Computed values

- BePdF6 (No. 148): SevenNet-0 (machine-learned potential) elastic constant C44 34.45 GPa, ν_VRH 0.256, aggregate compressional wave velocity VP 4.592 km s⁻¹, aggregate shear-wave velocity VS 2.630 km s⁻¹, elastic-constant Debye temperature TD 390.6 K
- La2ScS3 (No. 71): PBEsol average distance d_avg from Sc to the 6 nearest atoms 2.699 angstrom
- rock-salt ZrN (Fm-3m), (001) surface, 9.1 Å film: r2SCAN+rVV10 vacuum work function 2.04 eV; vs lab value: ZrN (Fm-3m): work function = 3.9 eV
- In3Ga2P2As3 (R3m): PBEsol elastic constant C44 29.76 GPa, ν_VRH 0.279, hardness (Vickers, empirical estimate) 4.983 GPa, aggregate compressional wave velocity VP 4.572 km s⁻¹, aggregate shear-wave velocity VS 2.532 km s⁻¹, elastic-constant Debye temperature TD 287.8 K
- aluminum fluoride oxide (No. 59), two-dimensional crystal, 1-layer slab: PBE+D3(BJ) EA 2.19 eV
- TaWGe2Si2 (C2/m), (100) surface, 8.2 Å film: PBEsol N(E) within ~0.2 eV of EF 0.690 states/eV per atom
- TaWSe4 (No. 187), neutral missing Ta atom (VTa), vs. pure elements, 24 atoms/cell: PET-OMAD-S (machine-learned potential) (remark: doubtful: it includes the strain energy of another functional's geometry) formation enthalpy 4.29 eV
- molybdenum monophosphide, slab cut parallel to the (10-10) plane, thickness ≈ 14 Å: PBE a-axis length 3.230 angstrom, unit-cell parameter b 6.440 angstrom, mean nearest-neighbour (NN) spacing 2.411 angstrom, thickness d from the bottommost to the topmost atom 13.12 angstrom
- cadmium monoxide(100) surface (No. 136), 6.1 Å thick: PBEsol EA 4.89 eV
- Mg3Cd3Zn6Se11S (No. 157): PBEsol me* 0.10 mₑ
- beta-tin difluoride(001) surface (No. 19), 16.5 Å thick: HSE06@PBE (remark: doubtful: the cells may differ in a second way, such as a distortion that only some of them made, so their differences needn't come from the stated change) EA 2.02 eV
- RuNiSi4 (No. 12): PBE a-axis length 12.56 angstrom, unit-cell parameter b 3.840 angstrom, unit-cell parameter c 7.005 angstrom, ρ 5.370 g/cm3, mean nearest-neighbour (NN) spacing 2.345 angstrom, conventional-cell β 95.21 deg